formula, space group, case, functional, remark, result
potassium fluorozirconate, #162, -, r2SCAN+D3(BJ)-ATM, -, calculated band gap 7.79 eV
PNO, P32, -, PBEsol, without LO-TO splitting, top zone-centre optical mode 1307 cm^-1
Ag4Hg, Immm, -, PET-MAD-S 1.6 (machine-learned potential), -, cell volume per atom 18.3 Å³/atom
ordered In0.8Ga0.2P0.6Sb0.4, #44, -, r2SCAN, -, enthalpy of formation -0.28 eV per atom
Sc2MoAlGa2, #12, -, PET-OMAD-S (machine-learned potential), -, cell volume per atom 17.2 Å³/atom
ZrRuAl2, #216, -, SCAN+rVV10, -, enthalpy of formation -0.61 eV per atom
Hg2Mn3S2Te3, R3m, -, PET-OMat-S (machine-learned potential), not the ground state, minimum optical phonon frequency ω_min at the Γ point (imaginary modes negative) 14.22 cm^-1
ordered Bi2AsSe1.5S0.5, #8, -, SevenNet-l3i5 (machine-learned potential), -, "speed of sound (shear waves, polycrystal) 1.106 km/s; θ_D^el 119.4 K"
TiNbPd4, #47, -, PBEsol, -, "longitudinal wave velocity of the polycrystalline aggregate 5.362 km/s; speed of sound (shear waves, polycrystal) 2.620 km/s; θ_D^el 355.2 K"
ZrAuCd2, P4/mmm, -, PET-OMat-S (machine-learned potential), -, elastic stiffness constant C44 46.59 GPa; ν_H 0.387
Li4SrSb2, #166, -, B1WC, -, cell volume per atom 22.6 Å³/atom
LiLu2RuO6, #14, -2.4% axial strain along [010] at fixed cross-section, r2SCAN, -, minimum optical phonon frequency ω_min at the Γ point (imaginary modes negative) 60.38 cm^-1
Ba2MgV2O8, R-3m, -, PBEsol, without LO-TO splitting, top zone-centre optical mode 988 cm^-1
ordered Ta0.5Nb0.5MoP2, #25, -, mBEEF, -, calculated band gap 0.00 eV
InSbO3, #160, under 4.5 GPa pressure, r2SCAN, without LO-TO splitting, top zone-centre optical mode 717 cm^-1
VBiO5, #15, -, HSE06, -, calculated band gap 2.34 eV
ordered Sn0.5Ge1.5C, #156, under 2.5 GPa pressure, r2SCAN, -, unit-cell edge length a 3.579 Å; c 8.973 Å; density ρ 6.015 g cm⁻³; mean distance to the closest neighbouring atom 2.037 Å; shortest Ge–X distance (X in the first shell) 1.963 Å; maximum distance from Ge to its first-shell neighbors 2.150 Å
half-Heusler TiPtGe, -, +1.5% [110] uniaxial strain, WC, -, strain energy E_s 1.997 meV/atom; applied uniaxial stress (σ > 0 for tension) 2.684 GPa
Mg6SnS8, Fm-3m, -, SCAN, -, hole effective mass m_h* harmonically averaged over directions 0.802 mₑ
ordered AuBr0.5I0.5, #113, -1% [110] uniaxial strain, GW (G0W0 from HSE06), -, calculated band gap 2.52 eV
NH4At, #44, -, N12, -, enthalpy of formation -0.45 eV per atom
MnRh2Al3, #123, biaxially strained by -0.75% in the (001) plane, HSE06, -, total magnetic moment per atom 0.51 Bohr magnetons per atom
Nb2TiMo, #35, -, r2SCAN, -, density ρ 8.032 g cm⁻³; mean distance to the closest neighbouring atom 2.716 Å; unit-cell edge length a 3.242 Å; b-axis lattice constant 4.662 Å; c 9.017 Å; ⟨d⟩ from the Ti site to its 14 NNs 2.983 Å
ordered K2Se0.5Te0.5, #166, -, r2SCAN+D3(BJ), -, enthalpy of formation -1.26 eV per atom
BaSrCuAg, #216, lattice fixed to that of BaSrPdAg, WC, -, calculated band gap 0.00 eV
KAuSi2, P4/mmm, -, SevenNet-0 (machine-learned potential), -, cell volume per atom 39.4 Å³/atom
lithium hexafluoroniobate, #12, -, PET-MAD-S 1.6 (machine-learned potential), -, enthalpy of formation -3.39 eV per atom
RuCuZn2, #123, -, vdW-DF3-opt1, -, electronic density of states near the Fermi level (within about 0.2 eV) 0.393 states/eV per atom; mean magnitude of the group velocity on the Fermi surface 4.677 10⁵ m/s
barium yttrium oxide, #63, -, PBEsol, -, average electron effective mass 0.60 mₑ
BaIn3Bi, Fmm2, -, PBEsol, -, electronic density of states near the Fermi level (within about 0.4 eV) 0.462 states/eV per atom
BaPtSeO6, #149, lattice fixed to that of BaPtTeO6, HSE06, -, calculated band gap 3.34 eV
Ga2Si2O7, #227, -, PBEsol, doubtful, hole effective mass m_h* harmonically averaged over directions 1.481 mₑ